Computed values

## the gas-phase protolysis Sn(NH2)2Cl2 + NH3 → Sn(NH2)3Cl + HCl
PBE0-D3(BJ)//ωB97X-D3(BJ) results
reaction enthalpy ΔHr (298 K): 83.8 kJ mol⁻¹

## substitutional Cl at the O site in low-density amorphous InGaZnO4 (ρ = 5.53 g/cm³), at an O site with original bond lengths of 1.81 and 1.90 Å (Ga–O) and 2.14 Å (In–O)
DD-PBE0 results
remark: a learned potential made the glass; not checked against measurements; one site in one model
Fermi level, counted upwards from the conduction band minimum, at which the ion takes two electrons and parts into a neutral O vacancy and a distant ion (charge +1): -0.22 eV

## Rh in Fm-3m, randomly placed F atoms on Rh sites, 12.0 per 100 lattice sites
DFT (PBEsol) results
remark: the lattice partly rebuilt itself on relaxing
density ρ: 11.5 g/cm³
ΔV/V0 vs. the defect-free crystal with equal site count (uncertainty ≥ 0.5 percentage points): -0.7 %

## amorphous Ga-Zn-O with Ga:Zn = 1:5, O atom (bonded to 1 Ga and 3 Zn; 2.73 Å from the defect) at an O vacancy (charge 0; the missing O was bonded to 5 Zn; nearest metals Zn at 1.9 Å, Zn at 2.0 Å, Zn at 2.1 Å, Zn at 2.4 Å and Zn at 2.6 Å)
r2SCAN meta-GGA results
remark: not checked against measurements; a learned potential made the glass; with the core hole its sign may differ
initial-state O 1s core-level binding energy shift relative to the O average in the defect-free film: 0.31 eV
O 1s binding energy shift without final-state effects, relative to the same atom in the absence of the defect: 0.14 eV

## SiMe3Cl adsorbed on AlN(0001), with three F for every four top Al atoms, coverage 1.00 per nm², intact
HSE06-D3//r2SCAN+rVV10 results
remark: not checked against measurements; the slab has an unscreened polarization field; at best metastable, as a reacted form is lower in r2SCAN+rVV10; a bond of the surface opens
E_slab+ads − E_slab − E_ads,free: -2.05 eV

## Ti3SiC2 in P6_3/mmc, vacancy-assisted vanadium migration, on the Si sublattice, in a pair with one Si vacancy
r2SCAN meta-GGA results
remark: not checked against measurements; activation energies built on it missed their lab check
in-plane migration barrier, (001) plane: 1.08 eV
energy of the highest solute–vacancy exchange transition state above the lowest-energy solute–vacancy pair: 1.08 eV

## a-InGaZnO (In:Ga:Zn = 5:1:3), O atom (bonded to 3 In and 1 Zn; 1.86 Å from the defect) at an O vacancy (charge +2; the missing O was bonded to 2 In and 2 Zn; nearest metals In at 2.1 Å, Zn at 2.4 Å, In at 2.6 Å, Zn at 2.8 Å and Zn at 2.8 Å)
r2SCAN meta-GGA results
remark: not checked against measurements; a learned potential made the glass; includes a lasting rearrangement of the glass; without the cell's charged background, about 0.2 eV higher per unit of positive charge; with the core hole its sign may differ
initial-state O 1s core-level binding energy shift relative to the O average in the defect-free film: 0.18 eV
O 1s binding energy shift without final-state effects, relative to the same atom in the absence of the defect: 0.29 eV

## 4H-SiC in P63mc, Mg on Si's site next to interstitial H, on the quasi-cubic site of Si, net spin 1 μB at charge 0 and 0 μB at charge -1
r2SCAN meta-GGA results
remark: such values missed their lab check
emission linewidth at 0 K for electron capture by the 0 charge state: 0.34 eV

## amorphous-phase ZrSiO4, one H2 molecule, at one cell's bottleneck, in a ring of 2 Zr, 3 Si and 5 O atoms, centred 1.96 Å from the nearest atom of the undisturbed glass, closest contact H to O 2.12 Å
rev-vdW-DF2 on r2SCAN+rVV10 geometries results
remark: not checked against measurements; a learned potential made the glass
permeation barrier (highest point on the lowest-barrier path through the glass, relative to the free gas): 0.90 eV
activation energy for diffusion, from the most stable site to the top of the easiest path through the glass: 0.95 eV

## loss of one H atom from adsorbed AlH(CH3)F to the Al/Ru-terminated RuAl(110) surface, leaving Al(CH3)F* and H*
optB88-vdW//rev-vdW-DF2 results
remark: the same calculation in rev-vdW-DF2 missed its lab check; the top lies below the separated reactants or products
ETS − EIS, with the adsorbed reactant as initial state: 0.11 eV
transition-state energy relative to the gas-phase reactant: -2.61 eV

## monoclinic HfO2, Nb_Hf–O_i, charge -2, spin 1/2, about C1 symmetry, nucleus: Hf with 8 O at 2.07 to 2.53 Å, 3.37 Å from the atom with the most spin
HSE06 hybrid DFT results
remark: hardly checked against measurements for such a metal; the isotropic part lacks core polarization
isotropic hyperfine coupling constant of ¹⁷⁷Hf: 21.0 MHz
dipolar ¹⁷⁷Hf hyperfine coupling constant T (A∥ = a_iso + 2T): -0.40 MHz

## reaction Ir(EtCp)(cod)* + O* → Ir(cyclo[C(CH2CH2)CHCHCHCH])(cod)* + OH* on Ir(100), cod: 1,5-cyclooctadiene
harmonic transition-state theory on RPBE//rev-vdW-DF2 results
remark: an adsorbate's ring lies on the surface, and has nearly left its metal; a lower path, on which other bonds change too, may exist
common logarithm of the rate constant of the back reaction in s⁻¹ per site, at 300 °C and unit coverages: -13.9

## hydroxylated α-cristobalite SiO2(101) (single silanols, 4.9 OH/nm²), surface O atom (bonded to Si, and to Ga of the adsorbate; 0.4 Å below the adsorbate-free surface's top heavy atom) beside the adsorbed product of the step O-GaEt2* + NH3 → O-GaEt(NH2)* + C2H6 (earlier: GaEt3 binds at O-H and loses Et as C2H6), adsorption density 0.61 nm⁻²
r2SCAN ΔSCF on r2SCAN+rVV10 geometries results
remark: its lab check passed, but had no case like this; the product may have lower forms
BE(O 1s) relative to E_vac of the surface prior to adsorption (single-line experimental calibration): 536.85 eV
ΔEB(O 1s) relative to the substrate line: -1.12 eV
O 1s initial-state shift vs. the substrate line: -0.62 eV
screening component of the substrate-referenced oxygen 1s binding-energy shift: -0.50 eV

## alpha-Al2O3, N_O–Y_Al, charge 0, spin 1/2, about C1 symmetry, nucleus: O with 3 Al at 1.81 to 1.96 Å and 1 Y at 2.06 Å, 4.22 Å from the atom with the most spin
PBEsol on HSE06 geometries results
isotropic hyperfine parameter a for ¹⁷O: -3.48 MHz
A_dip(¹⁷O) (A∥ = A_iso + 2A_dip): -4.26 MHz
nuclear quadrupole coupling constant of ¹⁷O: 2.71 MHz
site spin magnetisation (Voronoi-cell integration): 0.024 electrons

## a-InGaZnO (In:Ga:Zn = 4:1:1), O atom (bonded to 2 In and 1 Zn at 2.06 to 2.20 Å), no defects, quench #7
HSE06 on r2SCAN geometries results
remark: such values missed their lab check; a learned potential made the glass
¹⁷O QCC (C_Q): -3.35 MHz

## uncovered (111) face of aluminum, band of the skeletal bend at N bonded to Al and two C (mixed with the motion of the slab's own bonds; Al-N stretch of N bonded to Al and two C; one mode per cell) at the reacting site after the step Hf(NMe2)4 → Hf(NMe2)3* + NMe2*, slab model with a cell area of 1.1 nm²
r2SCAN+rVV10 results
remark: such values missed their lab check in r2SCAN+rVV10; the product may have lower forms
harmonic frequency: 374 cm⁻¹
vibrational wavenumber in the harmonic approximation with hydrogen exchanged for deuterium: 324 cm⁻¹